NbAuSe2(10-10) surface [P63/mmc], 8.9 Å thin film
functional: HSE12s+SOC
remark: doubtful
vacuum work function: 4.38 eV

AgAl3(101) surface [P4/nmm], 11.3 Å thin film
functional: GGA-PBEsol
vacuum work function: 4.25 eV

Sr3Pd2Sn3(010) surface [C2/m], 4.7 Å thin film
functional: r²SCAN
vacuum work function: 3.06 eV

CaFeNiAs2(100) surface [I-4m2], 7.9 Å thin film
functional: GGA-PBEsol
remark: not the ground state
vacuum work function: 4.22 eV